Simulation summary

Q: What does r2SCAN with HSE06 band edges + a polaron self-interaction correction give for a Gd substitutional on B in Al₇BN₈ (space group Cm) (ordered phase of the alloy, optimal growth conditions for incorporation, chemical potentials of -1.4 eV (Gd) and -0.47 eV (B) relative to their elemental references) (remark: the host itself is unstable; the chemical potentials are unsure; not converged with the cell's size; the guest's 4f shell is frozen; not checked against measurements)?
A: The formation energy with Fermi level at valence band top (charge +1) is -1.06 eV.

Q: What does HSE06 give for interstitial Pd in rutile GeO2 (space group P42/mnm) (with the pure elements as reservoirs) (remark: a lower state may be missing; a hybrid suits this metal reservoir poorly; not checked against measurements)?
A: The formation energy with Fermi level at valence band top (charge 0) is 7.41 eV.

Q: What does r2SCAN+rVV10 with HSE06 band edges give for a Ba substitutional on Al in Al₂SbAs (space group P4̄m2) (ordered phase of the alloy, optimal growth conditions for incorporation, chemical potentials of -2.43 eV (Ba) and -0.35 eV (Al) relative to their elemental references) (remark: not converged with the cell's size; not checked against measurements)?
A: The formation energy with Fermi level at valence band top (charge +1) is 2.96 eV, the formation energy with Fermi level at valence band top (charge 0) is 3.16 eV, the formation energy with Fermi level at valence band top (charge -1) is 3.83 eV and the formation energy with Fermi level in mid gap is 3.16 eV.

Task: estimate the HSE06 result for the Ti interstitial in magnesium aluminate spinel (space group Fd3̄m) (μi = μi(pure element) for every species) (remark: a lower state may be missing; a hybrid suits this metal reservoir poorly; not checked against measurements).
Answer: formation energy with Fermi level at valence band top (charge 0) 8.69 eV

Q: What does r2SCAN with HSE06 band edges give for the As interstitial in orthorhombic perovskite lead zirconate (space group Pbam) (optimal growth conditions for doping, As at -0.07 eV on a chemical-potential scale where the pure element is 0) (remark: a lower state may be missing; not checked against measurements)?
A: The formation energy with Fermi level at valence band top (charge -2) is 9.75 eV, the formation energy with Fermi level at valence band top (charge -3) is 12.07 eV and the formation energy with Fermi level in mid gap is 3.06 eV.

Q: What does r2SCAN with HSE06 band edges give for a Cd substitutional on Al in Al₃InP₄ (space group P4̄3m) (ordered phase of the alloy, optimal growth conditions for incorporation, chemical potentials of -0.07 eV (Cd) and -1.23 eV (Al) relative to their elemental references) (remark: not checked against measurements)?
A: The formation energy with Fermi level at valence band top (charge 0) is 1.19 eV, the formation energy with Fermi level at valence band top (charge -1) is 1.59 eV and the formation energy with Fermi level in mid gap is 0.39 eV.

Task: estimate the r2SCAN+rVV10 with HSE06 band edges result for an Au substitutional on Al in AlIn₃As₄ (space group P4̄3m) (ordered phase of the alloy, optimal growth conditions for incorporation, chemical potentials of 0 eV (Au) and -1.19 eV (Al) relative to their elemental references) (remark: a lower state may be missing; not checked against measurements).
Answer: formation energy with Fermi level at valence band top (charge 0) 1.60 eV and formation energy with Fermi level in mid gap 1.60 eV

Q: What does r2SCAN with HSE06 band edges give for the Ag interstitial in B20 ruthenium monosilicide (optimal growth conditions for doping, Ag at 0 eV on a chemical-potential scale where the pure element is 0) (remark: an unsure finite-size correction; a lower state may be missing; not checked against measurements)?
A: The formation energy with Fermi level at valence band top (charge 0) is 7.01 eV and the formation energy with Fermi level at valence band top (charge -1) is 7.51 eV.

Task: estimate the r2SCAN with HSE06 band edges result for a Mn substitutional on Al in CuAu-ordered AlGaAs₂ (ordered phase of the alloy, optimal growth conditions for incorporation, chemical potentials of -0.51 eV (Mn) and -0.73 eV (Al) relative to their elemental references) (remark: the defect may not keep this charge in a larger cell; not checked against measurements).
Answer: formation energy with Fermi level at valence band top (charge -2) 4.30 eV

Task: estimate the r2SCAN with HSE06 band edges result for the Ar interstitial in AlInP₂ (space group P4̄m2) (optimal growth conditions for doping, Ar at 0 eV on a chemical-potential scale where the pure element is 0) (remark: a lower state may be missing; an unsure finite-size correction; not checked against measurements).
Answer: formation energy with Fermi level at valence band top (charge +4) 4.56 eV

Task: estimate the r2SCAN with HSE06 band edges result for a Pt substitutional on Li in ferroelectric lithium niobate (space group R3c) (dopant-favourable growth limit, (Δμ_Pt, Δμ_Li) = (0, -3.24) eV with respect to the elements) (remark: an unsure finite-size correction; not checked against measurements).
Answer: formation energy with Fermi level at valence band top (charge +5) -8.81 eV and formation energy with Fermi level at valence band top (charge +4) -8.07 eV

Q: What does r2SCAN with HSE06 band edges give for Ce on Al's site in GaAl7N8 (space group Cm) (an ordered alloy, on the 4b site with 4 N neighbours at a mean 1.89 Å, in the growth that favours it most, with chemical potentials relative to the elements of -2.2 eV for Ce and -2.05 eV for Al) (remark: not converged with the cell's size; not checked against measurements)?
A: The formation energy with Fermi level at valence band top (charge +1) is 0.25 eV, the formation energy with Fermi level at valence band top (charge 0) is 3.21 eV, the formation energy with Fermi level at valence band top (charge -1) is 8.42 eV and the formation energy with Fermi level in mid gap is 2.87 eV.

Task: estimate the r2SCAN+rVV10 with HSE06 band edges result for a Pt substitutional on Mg in CdMg₃Te₄ (space group P4̄3m) (chemically ordered alloy, μ − μ_element = 0 eV for Pt and 0 eV for Mg) (remark: the defect may not keep this charge in a larger cell; an unsure finite-size correction; not checked against measurements).
Answer: formation energy with Fermi level at valence band top (charge +3) 3.18 eV

Q: What does HSE06 give for Pd on Hf's site in HfZrO4 (space group Cmmm) (with the pure elements as reservoirs) (remark: a hybrid suits this metal reservoir poorly; not checked against measurements)?
A: The formation energy with Fermi level at valence band top (charge -4) is 23.87 eV.

Task: estimate the r2SCAN+rVV10 with HSE06 band edges + a hydrogenic model with r2SCAN's band mass result for a Br substitutional on Te in BiSbTe₃ (space group P2/m) (ordered alloy, 1e site, 2 Sb + 4 Bi neighbours at a mean 3.23 Å, most favourable growth conditions, Δμ_Br = -1.08 eV and Δμ_Te = -0.22 eV relative to the elements) (remark: an unsure finite-size correction; not checked against measurements).
Answer: formation energy with Fermi level at valence band top (charge 0) 0.61 eV

Task: estimate the r2SCAN with HSE06 band edges result for the N interstitial in Zn₄SeS₃ (space group P4̄3m) (ordered alloy, under the most favorable growth conditions for the defect, Δμ_N = -1.03 eV relative to the elemental phase) (remark: a lower state may be missing; an unsure finite-size correction; not checked against measurements).
Answer: formation energy with Fermi level at valence band top (charge +3) 4.39 eV and formation energy with Fermi level at valence band top (charge -3) 12.66 eV

Task: estimate the r2SCAN with HSE06 band edges result for a H substitutional on P in Al₃GaP₄ (space group P4̄3m) (ordered phase of the alloy, optimal growth conditions for incorporation, chemical potentials of -0.71 eV (H) and -1.05 eV (P) relative to their elemental references) (remark: not checked against measurements).
Answer: formation energy with Fermi level at valence band top (charge +2) 1.32 eV, formation energy with Fermi level at valence band top (charge +1) 2.48 eV, formation energy with Fermi level at valence band top (charge 0) 3.41 eV, formation energy with Fermi level at valence band top (charge -1) 5.54 eV, formation energy with Fermi level at valence band top (charge -2) 7.82 eV and formation energy with Fermi level in mid gap 3.41 eV

Q: What does r2SCAN with HSE06 band edges give for a Co substitutional on Ta in anosovite-type tantalum(V) nitride (at the 4c site, 6-fold coordinated by nitrogen (mean distance 2.08 Å), cobalt and tantalum chemical potentials of 0 and -1.68 eV with the elements taken as zero) (remark: not checked against measurements)?
A: The formation energy with Fermi level at valence band top (charge +4) is 1.51 eV, the formation energy with Fermi level at valence band top (charge +3) is 1.20 eV, the formation energy with Fermi level at valence band top (charge +2) is 2.30 eV, the formation energy with Fermi level at valence band top (charge -1) is 6.21 eV, the formation energy with Fermi level at valence band top (charge -2) is 7.15 eV and the formation energy with Fermi level at valence band top (charge -3) is 8.46 eV.

Q: What does r2SCAN with HSE06 band edges give for a K substitutional on Ti in tetragonal barium titanate (dopant-favourable growth limit, (Δμ_K, Δμ_Ti) = (-1.89, -8.88) eV with respect to the elements) (remark: the perfect host is probably unstable at 0 K; not checked against measurements)?
A: The formation energy with Fermi level at valence band top (charge +1) is 3.59 eV, the formation energy with Fermi level at valence band top (charge -1) is 5.40 eV, the formation energy with Fermi level at valence band top (charge -3) is 7.10 eV and the formation energy with Fermi level in mid gap is 2.14 eV.

Task: estimate the r2SCAN with HSE06 band edges result for a Ca substitutional on Al in cubic aluminum phosphide (dopant-favourable growth limit, (Δμ_Ca, Δμ_Al) = (-2.4, -1.25) eV with respect to the elements) (remark: not checked against measurements).
Answer: formation energy with Fermi level at valence band top (charge +1) 2.49 eV, formation energy with Fermi level at valence band top (charge -1) 3.51 eV and formation energy with Fermi level in mid gap 2.37 eV

Task: estimate the r2SCAN with HSE06 band edges + a hydrogenic model with r2SCAN's band mass result for the Ag interstitial in Al₈SbAs₇ (space group F4̄3m) (ordered alloy, under the most favorable growth conditions for the defect, Δμ_Ag = 0 eV relative to the elemental phase) (remark: a lower state may be missing; not checked against measurements).
Answer: formation energy with Fermi level at valence band top (charge 0) 2.48 eV

Q: What does r2SCAN+rVV10 with HSE06 band edges give for a Nb substitutional on Al in AlGaSb₂ (space group P4̄m2) (ordered phase of the alloy, optimal growth conditions for incorporation, chemical potentials of -0.81 eV (Nb) and -0.37 eV (Al) relative to their elemental references) (remark: not converged with the cell's size; not checked against measurements)?
A: The formation energy with Fermi level at valence band top (charge -1) is 3.99 eV.

Task: estimate the r2SCAN with HSE06 band edges result for Al on Zn's site in MgZn3Se4 (space group P-43m) (an ordered alloy, in the growth that favours it most, with chemical potentials relative to the elements of -0.07 eV for Al and 0 eV for Zn) (remark: not checked against measurements).
Answer: formation energy with Fermi level at valence band top (charge +1) -1.74 eV, formation energy with Fermi level at valence band top (charge -1) 4.30 eV and formation energy with Fermi level in mid gap -0.42 eV

Task: estimate the r2SCAN+rVV10 with HSE06 band edges result for an Ag substitutional on Sb in antimonselite (antimony selenide) (substituting at Wyckoff site 4c with 6 Se around it at a mean 2.95 Å, best-case growth environment for doping, Ag at -0.16 eV and Sb at -0.65 eV versus their elemental reservoirs) (remark: a lower state may be missing; the defect may not keep this charge in a larger cell; not checked against measurements).
Answer: formation energy with Fermi level at valence band top (charge -4) 4.85 eV